First-principles data

At the PBEsol level, a neutral Ag vacancy in PtAgBi6 [R-3] (32-atom cell, from the pure elements) shows a ΔE_f of 0.5 eV. At the LDA level, the (100) surface of ScCuOS [P4/nmm] (3.6 Å film) shows a calculated energy gap of 1.4 eV. At the EAM (force field) level, orthorhombic Ag2Pd3 [Fmmm, No. 69] shows an atomic volume of 16 A^3/atom. According to SevenNet-l3i5 (machine-learned potential), a neutral lithium monovacancy in cubic LiSr2RuO6 [Fm-3m, No. 225] (40-atom supercell, referenced to the pure elements) has a ΔE_f of 4.5 eV.